Simulation summary

At the HSE06 (partly with r²SCAN force constants) + T-matrix and Boltzmann transport level, a Na dopant on a C site in 4H-SiC (4H polytype, hexagonal (h) C site, charge +3, Na relaxed off the site, like an interstitial beside a vacancy, no free-carrier scattering, 1e20 defects/cm³) (remark: the same calculation in r2SCAN missed its lab check on dopants that give free carriers; the defect's scattering is probably a little low; from a small supercell, whose images affect the defect strongly) shows a lattice thermal conductivity at 300 K (perpendicular to c) of 135 W/(m K) and a lattice thermal conductivity at 300 K (along c) of 125 W/(m K).